According to r2SCAN-D4//ωB97X-D3(BJ), the gas-phase ion-pair formation e⁻ + SnCl3(NEt2) → SnCl2(NEt2)⁺ (as loosely held pieces) + Cl⁻ + e⁻ (remark: not checked against measurements) has a thermochemical threshold energy at 0 K of 5.83 eV.
At the r2SCAN-D4//ωB97X-D3(BJ) level, dissociative electron ionisation of an isolated Ti(GeH3)Cl3 molecule into TiCl3⁺, neutral GeH3 and 2 outgoing electrons (remark: not checked against measurements) shows a thermochemical threshold energy at 0 K of 10.41 eV.